First-principles data

When the Te–vacancy pair (VSi–TeSi) in diamond cubic Si [Fd-3m] (lowest-energy structure taken separately for each charge) is calculated with HSE06, the relaxation volume for q = -1, EF at the VBM is -8.8 Å^3, the relaxation volume in charge state -1 with the Fermi level at the conduction band minimum is -5.9 Å^3, the minimum dE_f/dε over defect orientations for biaxial tensile strain in the (001) plane, q = -1, EF at the VBM is 39 meV/%, the biaxial strain coefficient of the defect formation energy ((001) plane, tensile positive), highest value over all orientations, charge state -1, Fermi energy at the valence-band edge is 125 meV/%, the minimum ∂E_form/∂ε over orientations, uniaxial tension along [110] with lateral relaxation, charge state -1, Fermi level at Ev is 7 meV/% and the maximum strain derivative of the defect formation energy over orientations, uniaxial tension along [110], charge state -1, Fermi level at the VBM is 102 meV/%.
We ran TASK on interstitial Li near the a-HfO2/a-In3GaZn2O8 interface (0.3 Å into the amorphous In3GaZn2O8 from interface 2, bonded to 4 O + 1 Zn at charge +1) (remark: one site in one model; shallow levels aren't counted) and found that its thermodynamically stable charge state for all Fermi levels in the gap of amorphous In3GaZn2O8 is 1 e.